{"formula": "(100)-oriented Y6In5Ga surface", "sg": "Cmmm, #65", "case": "7.8 Å thick film", "xc": "PBEsol", "N(E) within ~0.2 eV of EF [states/eV per atom]": 1.172}
{"formula": "(100)-oriented Ru3Ga2Al surface", "sg": "Cmmm, #65", "case": "8.4 Å thick film", "xc": "HSE06", "N(E) within ~0.2 eV of EF [states/eV per atom]": 0.626}
{"formula": "(110)-oriented Sr2Pd3 surface", "sg": "Cmce, #64", "case": "7.2 Å thick film", "xc": "r2SCAN", "N(E) within ~0.2 eV of EF [states/eV per atom]": 0.399}
{"formula": "MgNi2Al", "sg": "Fm-3m", "case": "(110) surface, 4.1 Å film", "xc": "HSE06", "N(E) within ~0.2 eV of EF [states/eV per atom]": 0.397}
{"formula": "RhSn2", "sg": "I4/mcm", "xc": "HISS", "N(E) within ~0.2 eV of EF [states/eV per atom]": 0.306}
{"formula": "(010)-oriented Sc2HfPd3Ge3 surface", "sg": "Amm2, #38", "case": "5.8 Å thick film", "xc": "rev-vdW-DF2", "N(E) within ~0.2 eV of EF [states/eV per atom]": 0.665}
{"formula": "VMoN2", "sg": "P-6m2", "case": "(11-20) surface, 8.4 Å film", "xc": "HSE12s", "N(E) within ~0.2 eV of EF [states/eV per atom]": 0.211}
{"formula": "Cr2AlC", "sg": "R3m, #160", "xc": "r2SCAN", "N(E) within ~0.2 eV of EF [states/eV per atom]": 0.756, "⟨vF⟩ [10⁵ m/s]": 2.753}
{"formula": "B4NP2As", "sg": "Cm, #8", "xc": "PBEsol", "N(E) within ~0.2 eV of EF [states/eV per atom]": 0.063, "G_VRH [GPa]": 115.0, "VRH-averaged elastic modulus E [GPa]": 282.9, "ν_VRH": 0.230, "longitudinal sound velocity vl (polycrystalline) [km s⁻¹]": 9.452, "transverse elastic wave velocity in the polycrystal [km s⁻¹]": 5.598}
{"formula": "(100)-oriented Ag5Sn surface", "sg": "Cmmm, #65", "case": "8.4 Å thick film", "xc": "r2SCAN+D3(BJ)", "N(E) within ~0.2 eV of EF [states/eV per atom]": 0.277}
{"formula": "(001)-oriented CaPd4P2 surface", "sg": "P4_2/mnm, #136", "case": "3.7 Å thick film", "xc": "r2SCAN", "N(E) within ~0.2 eV of EF [states/eV per atom]": 0.415}
{"formula": "(101)-oriented MgLa2Co2 surface", "sg": "P4/mbm, #127", "case": "8.7 Å thick film", "xc": "HSE06", "N(E) within ~0.2 eV of EF [states/eV per atom]": 0.533}
{"formula": "(11-20)-oriented ordered Sr0.25Ca0.75Cu surface", "sg": "P3m1, #156", "case": "10.4 Å thick film", "xc": "PBEsol", "remark": "doubtful", "N(E) within ~0.2 eV of EF [states/eV per atom]": 0.624}
{"formula": "LaScPd2", "sg": "P4/mmm, #123", "xc": "r2SCAN", "N(E) within ~0.2 eV of EF [states/eV per atom]": 0.874, "⟨vF⟩ [10⁵ m/s]": 4.410}
{"formula": "MoAlN2", "sg": "P3m1", "xc": "r2SCAN", "N(E) within ~0.2 eV of EF [states/eV per atom]": 0.735, "⟨vF⟩ [10⁵ m/s]": 2.347}
{"formula": "(100)-oriented SrAgZn2In surface", "sg": "Imm2, #44", "case": "6.5 Å thick film", "xc": "optPBE-vdW", "N(E) within ~0.2 eV of EF [states/eV per atom]": 0.548}
{"formula": "(111)-oriented BaBi3 surface", "sg": "Pm-3m, #221", "case": "11.7 Å thick film", "xc": "HISS", "N(E) within ~0.2 eV of EF [states/eV per atom]": 0.483}
{"formula": "Li2IrCl6", "sg": "R-3, #148", "case": "nanosheet, N = 2 layers", "xc": "rVV10", "N(E) within ~0.2 eV of EF [states/eV per atom]": 0.703, "spin polarization P close to the Fermi level [%]": -68.57, "largest atomic spin magnetic moment [μ_B]": 0.538}
{"formula": "(11-20)-oriented CaYSeS surface", "sg": "R3m, #160", "case": "5.9 Å thick film", "xc": "r2SCAN+rVV10", "N(E) within ~0.2 eV of EF [states/eV per atom]": 0.453}
{"formula": "Ti2VSi2", "sg": "P4/mbm, #127", "xc": "LDA", "N(E) within ~0.2 eV of EF [states/eV per atom]": 0.563}
{"formula": "NbRh", "case": "(101) surface slab, with a thickness of about 11 Å", "xc": "HSE06", "N(E) within ~0.2 eV of EF [states/eV per atom]": 0.514}
{"formula": "UOS", "sg": "P4/nmm, #129", "xc": "PBEsol", "remark": "doubtful", "N(E) within ~0.2 eV of EF [states/eV per atom]": 2.169, "spin polarization P close to the Fermi level [%]": 95.09}
{"formula": "(101)-oriented RuAl8 surface", "sg": "I4/mmm, #139", "case": "14.2 Å thick film", "xc": "HSE12s", "N(E) within ~0.2 eV of EF [states/eV per atom]": 0.349}
{"formula": "Nb2RhCo2", "sg": "P4/mbm, #127", "xc": "r2SCAN", "N(E) within ~0.2 eV of EF [states/eV per atom]": 0.756}
{"formula": "(110)-oriented B2 ScZn surface", "sg": "Pm-3m, #221", "case": "11.7 Å thick film", "xc": "LDA", "N(E) within ~0.2 eV of EF [states/eV per atom]": 1.031}
{"formula": "(100)-oriented IrAl3 surface", "sg": "P4_2/mnm, #136", "case": "9.8 Å thick film", "xc": "r2SCAN+D3(BJ)", "N(E) within ~0.2 eV of EF [states/eV per atom]": 0.388}
{"formula": "Pt2Te", "sg": "P6_3/mmc, #194", "xc": "r2SCAN+SOC", "N(E) within ~0.2 eV of EF [states/eV per atom]": 0.480}
{"formula": "(100)-oriented TaW3Mo4 surface", "sg": "Immm, #71", "case": "7.9 Å thick film", "xc": "HISS", "N(E) within ~0.2 eV of EF [states/eV per atom]": 0.639}
{"formula": "(110)-oriented TaNb10 surface", "sg": "C2/m, #12", "case": "9.6 Å thick film", "xc": "HSE06", "N(E) within ~0.2 eV of EF [states/eV per atom]": 0.801}
{"formula": "(11-20)-oriented ordered Mg0.25Zn0.75Rh surface", "sg": "R-3m, #166", "case": "4.2 Å thick film", "xc": "HSE06", "remark": "doubtful", "N(E) within ~0.2 eV of EF [states/eV per atom]": 0.457}
{"formula": "(100)-oriented HfNi2Si2 surface", "sg": "P4/nmm, #129", "case": "3.7 Å thick film", "xc": "HISS", "remark": "doubtful", "N(E) within ~0.2 eV of EF [states/eV per atom]": 0.388}
{"formula": "V3W2Mo3", "sg": "Immm", "case": "(100) surface, 7.7 Å film", "xc": "HISS", "N(E) within ~0.2 eV of EF [states/eV per atom]": 0.595}